Within optB86b-vdW on r2SCAN geometries, Re_Nb in NbN (P-6m2) (chemical-potential range limited by precipitation of the pure elements or by vacancies forming spontaneously, without other compounds as competing phases) (remark: not checked against measurements) is found to have a heat of solution of bulk rhenium at the Nb-rich limit of 2.74 eV and a heat of solution of bulk rhenium at the N-rich limit of 0.07 eV.